Simulation summary

We ran MACE-MPA-0 (machine-learned potential) on a (100) slab of SnMg (Pmmn, orthorhombic) (8.9 Å thick) and found that its surface energy per unit area is 0.53 J/m².

When a (0001) slab of hcp Cu (12.6 Å thick) is calculated with DFT (PBE), the surface energy per unit area is 1.28 J/m². In experiments on Cu (Fm-3m), the mean surface energy is 1.67 J/m² (solid-vapour, used for boundary data at 1065 C).

We ran MACE-MPA-0 (machine-learned potential) on a (001) slab of Hf₃C₂N (I4/mmm, tetragonal) (20.6 Å thick) and found that its surface energy per unit area is 1.98 J/m².

We ran DFT-LDA on a (100) slab of CuAl (C2/m, monoclinic) (8.6 Å thick) (remark: doubtful: it includes the strain energy of another functional's geometry) and found that its surface energy per unit area is 1.19 J/m².

When a (112̄0) slab of Zn₂SrSb₂ (P3̄m1, trigonal) (9.0 Å thick) is calculated with DFT (PBEsol), the surface energy per unit area is 0.50 J/m².

We ran spline MEAM (force field) on the (111) surface of Mo (Im-3m) (8.1 Å film) and found that its surface energy per unit area is 3.22 J/m². Experiment gives Mo (Im-3m) a mean surface energy of 1.96 J/m² (solid-vapor, at the melting point).

We ran PET-MAD-S 1.6 (machine-learned potential) on the (11-20) surface of CdZnTe2 (P3m1) (8.8 Å film) and found that its surface energy per unit area is 0.24 J/m².

We ran DFT-LDA on a (100) slab of AlNO₄ (P2₁, monoclinic) (11.6 Å thick) (remark: doubtful: it includes the strain energy of another functional's geometry) and found that its surface energy per unit area is -0.48 J/m².

When a (100) slab of ordered Hf₀.₅Zr₀.₅Ge (Pmmn, orthorhombic) (4.0 Å thick) is calculated with optB88-vdW (remark: doubtful: it includes the strain energy of another functional's geometry), the surface energy per unit area is 1.69 J/m².

We ran MEAM (force field) on a (112̄0) slab of Al₂Co (P3̄m1, trigonal) (6.9 Å thick) and found that its surface energy per unit area is 1.53 J/m².

We ran DFT (PBE) on a (100) slab of GeHfO₄ (Cmmm, orthorhombic) (13.1 Å thick) and found that its surface energy per unit area is 0.78 J/m².

We ran DFT (PBE) on a (110) slab of B2 CoTi (Pm3̄m, cubic) (10.5 Å thick) and found that its surface energy per unit area is 1.84 J/m².

We ran DFT (PBE) on the (11-20) surface of NbVN2 (P3m1) (4.7 Å film) and found that its surface energy per unit area is 1.26 J/m².

When a (111) slab of SnCs₂I₆ double perovskite (7.0 Å thick) is calculated with DFT-LDA (remark: doubtful: it includes the strain energy of another functional's geometry), the surface energy per unit area is 0.09 J/m².

We ran revTPSS on a (101̄0) slab of wurtzite AlN (P6₃mc, hexagonal) (8.1 Å thick) (remark: doubtful: it includes the strain energy of another functional's geometry) and found that its surface energy per unit area is 2.31 J/m².

We ran DFT (PBE) on a (010) slab of Al₂InSb₃ (Imm2, orthorhombic) (6.7 Å thick) and found that its surface energy per unit area is 0.54 J/m².